Computed values

Task: estimate the LDA result for tetragonal K2BaTa2O7 [I4/mmm] (using the K2SrTa2O7 cell parameters).
Answer: average electron effective mass 0.41 m0

Q: What does r²SCAN give for monoclinic Ca3Hg2As4 [C2/m]?
A: The bulk modulus is 51 GPa.

Task: estimate the HSE12s result for tetragonal NbRhAu [I4mm].
Answer: DOS near EF (about ±0.2 eV) 0.480 states/eV per atom and mean Fermi speed 4.484 10⁵ m/s

Task: estimate the BLYP result for tetragonal Hf8Ru3Ni [P4/mmm].
Answer: DOS near EF (about ±0.4 eV) 0.928 states/eV per atom

Q: What does SevenNet-l3i5 (machine-learned potential) give for V5CrFe4 [P4/mmm]?
A: The arithmetic mean of the Voigt and Reuss shear moduli is 37.55 GPa, the E_VRH is 106.9 GPa, the C11 is 298.8 GPa, the C12 is 189.3 GPa, the C13 is 196.3 GPa and the C33 is 335.1 GPa.

Q: What does r2SCAN+rVV10 give for ZrPt2Se3Te3 [P3m1]?
A: The DOS near EF (about ±0.2 eV) is 0.214 states/eV per atom.

Q: What does PET-MAD-S 1.6 (machine-learned potential) give for CaGa2Te4 [P-42m]?
A: The arithmetic mean of the Voigt and Reuss shear moduli is 4.12 GPa, the E_VRH is 11.79 GPa, the C11 is 38.32 GPa, the C12 is 33.50 GPa, the C13 is 18.77 GPa and the C33 is 36.44 GPa.

Q: What does N12 give for BaMgAg2Al [F222] (I-4m2 order)?
A: The DOS near EF (about ±0.4 eV) is 0.585 states/eV per atom.

Q: What does PBEsol give for K2NiF4-type strontium orthostannate [I4/mmm] (at p = 1.5 GPa)?
A: The volume per atom is 14.6 Å³ per atom.

Q: What does WC give for trigonal Cd3Mg3SSe5 [P3m1]?
A: The directionally averaged hole effective mass (harmonic mean) is 0.377 m0.

Task: estimate the PBEsol result for cubic SiN2 [Pa-3] (uniaxially strained by +2.4% along [001], zero transverse strain) (remark: doubtful).
Answer: directionally averaged hole effective mass (harmonic mean) 0.696 m0

Q: What does TPSSh give for monoclinic Cs2Al2Se3S [Pm]?
A: The theoretical VBM–CBM gap is 3.98 eV.

Q: What does PBEsol give for Rh2O3(II)-type iron(III) oxide (uniaxially strained by +1% along [100], zero transverse strain) (remark: doubtful)?
A: The E_strained − E_unstrained is 1.293 meV/atom and the uniaxial tensile stress (negative in compression) is 5.142 GPa.

Q: What does PET-OMat-S (machine-learned potential) give for orthorhombic Fe4Mn3Ni [Pmmm]?
A: The volume per atom is 11.2 Å³ per atom.

Q: What does PET-MAD-S 1.6 (machine-learned potential) give for gamma-Nb4N3 [I4/mmm]?
A: The volume per atom is 12.0 Å³ per atom.

Task: estimate the PET-OMat-S (machine-learned potential) result for hexagonal Hf2MnCo3 [P63/mmc] (remark: not the ground state).
Answer: arithmetic mean of the Voigt and Reuss shear moduli 67.93 GPa, E_VRH 178.5 GPa, C11 265.3 GPa, C12 103.8 GPa, C13 106.6 GPa and C33 271.4 GPa